Simulation summary

We ran r2SCAN+rVV10 on a Bi-for-S substitution (Bi_S) (site 1 of 5) in Cd3Hg2S5 in No. 160 (5% Bi) (remark: doubtful: the moment doesn't fit the electron count, so bands are partly filled on this k-mesh) and found that its total spin moment m_s of the cell is 0.778 μB and its maximum local spin moment is 0.162 μB. When the (110) face of BaLi4N2 in No. 141 (6.8 Å film) is calculated with DFT-PBE, the WF is 2.72 eV. When a neutral missing O atom (v_O) (site 3 of 4) in CdO6Zn5 in No. 146 (24-atom cell, from the pure elements) is calculated with SCAN (remark: doubtful: it includes the strain energy of another functional's geometry), the defect formation enthalpy ΔH_f is 4.41 eV. We ran DFT-PBE on a (100)-oriented slab of GeSbTi (about 7 Å thick, with Lu for the outermost Sb) and found that its magnetization M is 0.13 μB/atom. When neutral N in an interstitial position (N_i) in Ga2La in No. 191 (24-atom cell, Ga-rich) is calculated with DFT-PBEsol, the defect formation enthalpy ΔH_f is -1.04 eV. When CGe7 in No. 215 is calculated with DFT (LDA), the cell volume per atom is 18.9 Å³ per atom. We ran DFT-PBEsol on Ge substituting for Sn in rock-salt SnTe in Fm-3m (1 in 16) (remark: doubtful: the cells may differ in a second way, such as a distortion that only some of them made, so their differences needn't come from the stated change) and found that its substitution energy E_sub is 0.49 eV. We ran HSE06@PBE on the (010) face of Mg2N6Si3Zn in No. 8 (13.8 Å film) and found that its IP is 5.50 eV. When the (11-20) face of C2SiTa in No. 160 (8.0 Å film) is calculated with SevenNet-l3i5 (machine-learned potential), the specific surface energy is 1.76 J m-2. When GeS3SeSn in No. 1 is calculated with DFT-PBEsol, the maximum zone-centre phonon frequency ω_max of the modelled cell is 389.4 1/cm and the formation energy referenced to the C2 phases of Sn2S3Se and Ge2S3Se is -3.941 meV/atom. We ran LAK on AsNb4P3 in No. 8 and found that its density of states within about 0.4 eV of the Fermi energy is 0.224 states/eV per atom. We ran DFT-PBEsol on AlAsGa2P2 in No. 8 and found that its compression modulus is 80 GPa. We ran DFT-PBE on a Ge-for-Si substitution (Ge_Si) in LuRu2Si2 in No. 139 (1 in 10) and found that its substitution energy E_sub is 0.70 eV. We ran PBE0@PBE on the (101) face of Ca4GeSi in No. 123 (4.1 Å film) and found that its calculated energy gap is 1.55 eV. We ran PET-OMat-S (machine-learned potential) on the (010) surface of TiAlAs in Fdd2 (4.4 Å film) and found that its specific surface energy is 1.26 J m-2. When a neutral missing O atom (v_O) in osmium dioxide (OsO2) in No. 136 (24-atom cell, O-rich) is calculated with DFT-r2SCAN, the defect formation enthalpy ΔH_f is 4.69 eV. When Ag substituting for Na in K2NaAlF6 in Fm-3m (1 in 4) is calculated with PET-OMat-S (machine-learned potential), the substitution energy E_sub is 4.15 eV. When Cl substituting for O in rutile TiO2 in P42/mnm (1 in 16) is calculated with DFT (LDA) (remark: doubtful: it includes the strain energy of another functional's geometry), the substitution energy E_sub is 3.17 eV. We ran B3LYP on GdSc4In3O12 in P3m1 and found that its calculated energy gap is 2.81 eV. When a 2D slab of GeO4Sn3 in No. 107 (1 layer) is calculated with rev-vdW-DF2, the electron affinity χ is 2.88 eV. We ran DFT-r2SCAN on neutral H in an interstitial position (H_i) in Al8As7Sb in No. 6 (32-atom cell) and found that its largest atomic shift in the host crystal is 0.405 Å. When HfSn3S2Se6 in P3m1 is calculated with PBE+D3(BJ), the a-axis lattice constant is 3.768 Å and the c is 23.98 Å. When the (001) face of orthorhombic zinc monoantimonide (12.3 Å film) is calculated with DFT-PBE, the IP is 4.49 eV. We ran DFT (LDA) on HfPb2S6Zr in No. 26 and found that its D_calc is 6.572 g/cm^3, its avg. NN distance r_NN is 2.545 Å, its a-axis lattice constant is 3.701 Å, its unit-cell parameter b is 13.60 Å, its c is 8.798 Å and its average distance between Zr and its 6 nearest neighbours is 2.532 Å.